* oxygen vacancy defect in an amorphous Al₂O₃ capacitor with top and bottom Ru(0001) electrodes, 3.6 Å from the electrode's outer plane at interface 2, in the amorphous Al2O3, at a site bonded to 3 Al, 10.5×10¹³ per cm²: HSE06 (remark: one site in one model; run without spin) shortest cross-vacancy Al-Al distance 2.66 Å